Within r²SCAN+D4, Ta2WO5I6 (space group C2) (no spin) is found to have a calculated band gap of 0.47 eV.
Within HSE06, calcium metavanadate (CaV2O6) (space group Cmce) is found to have a calculated band gap of 4.54 eV.